DFT results

zirconium vanadium bromide (ZrVBr6) (space group #162), pressure: 1.5 GPa | HSE06+D3(BJ) | maximum zone-centre vibrational frequency of the computational cell 296.8 cm⁻¹ | largest on-site spin moment 2.540 μB
FeNi2Ag (space group R-3m) | hybrid DFT (HSE06) | D(E) averaged from about 0.2 eV below to about 0.2 eV above E_F 0.336 states/eV per atom | spin polarisation in the vicinity of the Fermi level -37.21 % | largest on-site spin moment 3.412 μB
Cd4ZnSTe4 (space group #160), (11-20)-plane biaxial strain: -1% | Stillinger-Weber (force field) (remark: without LO-TO splitting) | highest phonon wavenumber at q = 0 (without LO–TO splitting) 341 cm⁻¹
InGeGaTe3 (space group I4mm), +1% biaxial strain in the (100) plane | r2SCAN+SOC (remark: doubtful: the average over energy may be far from the value at the Fermi level itself, and can even change the other way) | D(E) averaged from about 0.2 eV below to about 0.2 eV above E_F 0.338 states/eV per atom
cesium copper selenide (CsCuSe) (space group #63), under uniaxial strain of +2.4% in the [100] direction, other dimensions fixed | hybrid DFT (HSE06) | lowest ω_opt(Γ) (< 0 if imaginary) 22.52 cm⁻¹
rubidium yttrium sulfide (RbYS2) (space group #194), (10-10)-plane biaxial strain: +2.25% | WC | E(ε) − E(0) 7.650 meV atom⁻¹ | mean in-plane stress σ_∥ (positive = tensile) 1.973 GPa
intermetallic YTiPt4Al2 (space group #187), using the YScPt4Al2 cell parameters | DFT-PBEsol | electron-phonon resistivity at 300 K 33.6 μΩ-cm
lithium tantalum osmium germanide (LiTaOsGe) (space group #216) | DFT (LDA) | atomic volume 13.8 A^3/atom
intermetallic MgLuAu2Zn2 (space group #164) | DFT-PBEsol | elastic stiffness constant C33 113.3 GPa | elastic stiffness constant C44 28.54 GPa | ħω_p (directional average) 6.324 eV | in-plane Drude plasma frequency 6.386 eV | Drude plasma energy ħω_p along the c axis 6.200 eV | direction-averaged ρλ 10.75 10⁻¹⁶ Ω m²
Nb3C2P (space group #194) | DFT-PBEsol (remark: without LO-TO splitting) | highest phonon wavenumber at q = 0 (without LO–TO splitting) 619 cm⁻¹
copper aluminum fluoride (CuAlF5) (space group #71) | DFT (r2SCAN) | lowest ω_opt(Γ) (< 0 if imaginary) -51.78 cm⁻¹
Mg3SiO (space group #221) | vdW-DF2 | atomic volume 15.3 A^3/atom
InSnI2Br (space group Cm) | PET-MAD-S 1.6 (machine-learned potential) | transverse acoustic velocity v_T in polycrystalline form 1.049 km s⁻¹ | elastic-constant Debye temperature T_D 100.8 K
Mg2HgZnSe4 (space group P-4m2) | optB88-vdW | calculated band gap 1.20 eV
HfSnS2Se2 (space group #164) | rev-vdW-DF2 | E_f -0.93 eV atom⁻¹
ruthenium zinc silicide (Ru3ZnSi2) (space group #123) | r2SCAN+SOC | atomic volume 12.7 A^3/atom
NiCu (space group Pm-3m) | DFT-PBEsol (remark: without LO-TO splitting) | highest phonon wavenumber at q = 0 (without LO–TO splitting) 275 cm⁻¹
ordered Sn0.5Ge0.5O2 (space group #109) | hybrid DFT (HSE06) (remark: doubtful: it includes the strain energy of another functional's geometry) | energy relative to the composition-weighted average of GeO2 and SnO2 in their P42/mnm forms 49.54 meV atom⁻¹
AgCu2SbTe4 (space group I-42m), at 2 GPa | DFT-PBEsol (remark: without LO-TO splitting) | highest phonon wavenumber at q = 0 (without LO–TO splitting) 201 cm⁻¹
Mg4GeSe5 (space group I4/m), +0.5% biaxial strain in the (001) plane | DFT-PBEsol | atomic volume 20.8 A^3/atom
Sr3GeN3 (space group #148) | DFT (r2SCAN) (remark: without LO-TO splitting) | highest phonon wavenumber at q = 0 (without LO–TO splitting) 591 cm⁻¹
Rb3GaP2O8 (space group #12) | DFT (LDA) | calculated band gap 4.17 eV
gold scandium sulfide (AuScS2) (space group #166) | DFT-PBEsol | static dielectric constant κ 13.9
full-Heusler Ba2AuSb | PET-OMAD-S (machine-learned potential) | G_Hill 17.07 GPa | E_VRH 44.05 GPa | elastic stiffness constant C11 66.99 GPa | elastic stiffness constant C12 18.94 GPa | elastic stiffness constant C44 13.55 GPa | polycrystalline Poisson's ratio ν (Hill average) 0.290